formula  case  theory  Bader atomic charge of the W atom taking part in the reaction, at the transition state [e]  Bader atomic charge of the C atom taking part in the reaction, at the transition state [e]  Bader atomic charge of the H atom taking part in the reaction, at the transition state [e]
clean tungsten (110) surface  reaction Hf(NMe2)4 → C8H23HfN4* + H* (by C-H scission; Hf(NMe2)4 = tetrakis(dimethylamido)hafnium) at a full inhibitor layer of butyl(dimethylamino)dimethylsilane (bound by SiMe2(nBu)(NMe2) → SiC8H20N* + ½ H2; 2.0 per nm²), less one molecule per cell,, 1.48 nm² of surface per supercell  r²SCAN+rVV10  0.24  0.27  -0.20